Simulation summary

Crystal	Symmetry	Method	Log moment slope with log volume	Hydrostatic bulk modulus [GPa]
MnPt2	Cmcm	DFT-r2SCAN	0.48	201